According to HSE06 ΔSCF on r2SCAN+rVV10 geometries, a Si atom (in ClH2Si; bonded to 2 H and Cl, and to Ge of the surface) of reacted SiH2Cl2 (split into ClH2Si (on Ge) and Cl (on Si)) on Si0.5Ge0.5(100)-p(2×2) (clean, asymmetric-dimer model) (coverage 0.82 per nm²) (remark: its lab check passed, but had no case like this; one random arrangement of the alloy; other products may be lower) has a BE(Si 2p3/2) relative to E_vac of the surface prior to adsorption (single-line experimental calibration) of 105.96 eV and a silicon 2p3/2 core-electron binding energy shift (ΔCEBE) from the same level in the substrate of 1.74 eV.
At the PBEsol ΔSCF on r2SCAN+rVV10 geometries level, a surface Si atom (bonded to 4 N, and to O of the adsorbate; 1.6 Å below the adsorbate-free surface's top heavy atom) beside intact adsorbed MeOH on amorphous Si3N4 with 4.3 F and 4.3 NH per nm² (coverage 0.86 per nm²) (remark: its lab check passed, but had no case like this; one small patch, and a learned potential made the glass; the surface is metastable, as it has a lower form) shows a BE(Si 2p3/2) relative to E_vac of the surface prior to adsorption (single-line experimental calibration) of 106.98 eV and a silicon 2p3/2 core-electron binding energy shift (ΔCEBE) from the same level in the substrate of 0.12 eV.
According to r2SCAN ΔSCF on r2SCAN+rVV10 geometries, a surface Si atom (bonded to 2 Si and 4 Ti, and to Si of the adsorbate; 0.1 Å below the adsorbate-free surface's top heavy atom; one of 2 alike) beside reacted SiI4 (split into Si (on Si and Ti) and 4 × I (on Ti)) on bare C54-TiSi2(001) (coverage 0.64 per nm²) (remark: its lab check passed, but had no case like this; the thin slab distorts; the surface is metastable, as it has a lower form; other products may be lower) has a Si 2p3/2 core-level binding energy relative to E_F (calibrated against one experimental peak) of 99.08 eV, a silicon 2p3/2 core-electron binding energy shift (ΔCEBE) from the same level in the substrate of 0.10 eV, an initial-state term of ΔE_B(Si 2p3/2) relative to the substrate line of 0.14 eV and a final-state (screening) contribution to the Si 2p3/2 binding energy shift from the substrate line of -0.04 eV.
According to PBEsol ΔSCF on r2SCAN+rVV10 geometries, a surface Si atom (bonded to H and 2 Si, and to Sn of the adsorbate; 1.6 Å below the adsorbate-free surface's top heavy atom) beside reacted SnCl4 (split into Cl3Sn (on Si) and Cl (on Si)) on Si(100)-(2×1), with one OH and one H on each dimer, and every OH on the same side of the row (coverage 0.85 per nm²) (remark: its lab check passed, but had no case like this; the surface is metastable, as it has a lower form; other products may be lower) has a BE(Si 2p3/2) relative to E_vac of the surface prior to adsorption (single-line experimental calibration) of 104.26 eV and a silicon 2p3/2 core-electron binding energy shift (ΔCEBE) from the same level in the substrate of 0.55 eV.
At the PBEsol ΔSCF on r2SCAN+rVV10 geometries level, a Si atom (in ClSi; bonded to Cl, and to 4 Ta of the surface) of reacted SiHCl3 (split into ClSi (on Ta), H (on Ta) and 2 × Cl (on Ta)) on clean Ta(110) surface (coverage 0.81 per nm²) (remark: its lab check passed, but had no case like this; other products may be lower) shows a Si 2p3/2 core-level binding energy relative to E_F (calibrated against one experimental peak) of 99.12 eV.
At the r2SCAN ΔSCF on r2SCAN+rVV10 geometries level, a Si atom (bonded to 3 Cl, and to Cu of the surface) of intact adsorbed SiCl3 on clean Cu(111) surface (coverage 1.14 per nm²) (remark: its lab check passed, but had no case like this) shows a Si 2p3/2 core-level binding energy relative to E_F (calibrated against one experimental peak) of 101.55 eV.
According to RPBE ΔSCF on r2SCAN+rVV10 geometries, a surface Si atom (bonded to 3 Co and 2 Si, and to Cl and Nb of the adsorbate; level with the adsorbate-free surface's top heavy atom; one of 2 alike) beside reacted NbCl5 (split into Cl3Nb (on Co and Si) and 2 × Cl (on Si)) on bare CoSi2(111), ending in a Si-Co-Si trilayer (coverage 0.91 per nm²) (remark: its lab check passed, but had no case like this; other products may be lower) has a Si 2p3/2 core-level binding energy relative to E_F (calibrated against one experimental peak) of 99.67 eV and a silicon 2p3/2 core-electron binding energy shift (ΔCEBE) from the same level in the substrate of 0.18 eV.
According to PBEsol ΔSCF on r2SCAN+rVV10 geometries, a Si atom (in Cl3Si; bonded to 3 Cl, and to O of the surface) of reacted SiCl4 (split into Cl3Si (on Hf and O) and Cl (on Hf)) on pristine monoclinic HfO2(001) (coverage 0.95 per nm²) (remark: its lab check passed, but had no case like this; the surface is metastable, as it has a lower form; includes a rearrangement of the slab; other products may be lower) has a BE(Si 2p3/2) relative to E_vac of the surface prior to adsorption (single-line experimental calibration) of 108.91 eV.
At the r2SCAN ΔSCF on r2SCAN+rVV10 geometries level, a surface Si atom (bonded to 3 O, and to N of the adsorbate; 1.5 Å below the adsorbate-free surface's top heavy atom) beside reacted atomic N (turned into CH3N (with CH3 from the slab, on Si)) on a-SiO2 with CH3 bonded to surface Si at 4.1 groups/nm² (coverage 0.69 per nm²) (remark: its lab check passed, but had no case like this; one small patch, and a learned potential made the glass; other products may be lower) shows a BE(Si 2p3/2) relative to E_vac of the surface prior to adsorption (single-line experimental calibration) of 107.69 eV, a silicon 2p3/2 core-electron binding energy shift (ΔCEBE) from the same level in the substrate of -0.40 eV, an initial-state term of ΔE_B(Si 2p3/2) relative to the substrate line of -0.38 eV and a final-state (screening) contribution to the Si 2p3/2 binding energy shift from the substrate line of -0.02 eV.
At the r2SCAN ΔSCF on r2SCAN+rVV10 geometries level, a Si atom (in I2Si; bonded to 2 I, and to Ge of the surface) of reacted SiI4 (split into I2Si (on Ge) and 2 × I (on Ge)) on bare Ge(100), with buckled dimers (p(2×2)) (coverage 0.78 per nm²) (remark: its lab check passed, but had no case like this; other products may be lower) shows a BE(Si 2p3/2) relative to E_vac of the surface prior to adsorption (single-line experimental calibration) of 105.26 eV.
At the HSE06 ΔSCF on r2SCAN+rVV10 geometries level, a Si atom (in a molecule with no bond to the surface; bonded to 2 N and 2 C) of intact adsorbed SiMe2(NMe2)2 on hydroxylated α-Al2O3(0001) termination with 15.3 μ-OH/nm² (coverage 0.73 per nm²) (remark: its lab check passed, but had no case like this) shows a BE(Si 2p3/2) relative to E_vac of the surface prior to adsorption (single-line experimental calibration) of 105.58 eV.
According to HSE06 ΔSCF on r2SCAN+rVV10 geometries, a Si atom (in Cl5Si2; bonded to 3 Cl and Si) of the adsorbed product of the step O-H* + Si2Cl6 → O-Si(SiCl3)Cl2* + HCl (SiCl3 = trichlorosilyl) on GaN(0001), with OH on three in four of the top Ga atoms and H2O on the rest (coverage 0.95 per nm²) (remark: its lab check passed, but had no case like this; the slab has an unscreened polarization field; the surface is metastable, as it has a lower form; the slab's own field lowers the top's lines by roughly 0.2 eV against the substrate's; the product may have lower forms) has a BE(Si 2p3/2) relative to E_vac of the surface prior to adsorption (single-line experimental calibration) of 107.63 eV.